Simulation summary

compound & case & method & remark & work function [eV] & work-function difference, modified minus unmodified surface [eV] \\
\hline
Ir(100) slab, initially bare, with F surface coverage of 0.9 atoms per square nanometre & cell area 1.18 nm² & r²SCAN+rVV10 & this method missed its lab check on level shifts & 5.83 & 0.09 \\